Simulation summary

Within TASK on r2SCAN+rVV10 geometries, Te-site-doped 2H-MoTe2 (P63/mmc) with an atomic ratio Si/(Te + Si) of 2.08% (5.4×10²⁰ cm⁻³) (bulk layered compound, periodic impurities in the neutral charge state, lattice vectors from r2SCAN+rVV10 before doping, SOC off) (remark: not checked against measurements) is found to have a computed doping-induced band gap change between the host-like band edges of 0.012 eV.
Within TASK on r2SCAN+rVV10 geometries, 2H-MoS2 (P63/mmc) with Cl on 1.56% of the S sites (5.8×10²⁰ cm⁻³) (bulk layered crystal, periodic array of neutral dopants, at the undoped r2SCAN+rVV10 lattice, site symmetry m, no spin-orbit coupling) (remark: not checked against measurements; another form is close in energy, and other methods may prefer it; other states lie between the host-like edges; the band edge that is followed isn't the host's outermost in this method) is found to have a computed doping-induced band gap change between the host-like band edges of 0.002 eV.
α-phase Ga2O3 (R-3c) where Al occupies 1.56% of the Ga sites, dopant density 6.5 × 10²⁰ cm⁻³ (regularly spaced neutral dopants, constrained to the pristine r2SCAN cell, no SO coupling) was studied in TASK on r2SCAN geometries (remark: the same calculation in HSE06 missed its lab check), where its computed doping-induced band gap change between the host-like band edges equals 0.017 eV.
Within r2SCAN, ZnSe (space group F-43m) doped with I to 1.4×10²¹ cm⁻³ (6.25% substitution of Se) (regularly spaced neutral dopants, constrained to the pristine r2SCAN cell, no SO coupling) (remark: the same calculation in HSE06 missed its lab check) is found to have a computed doping-induced band gap change between the host-like band edges of 0.047 eV.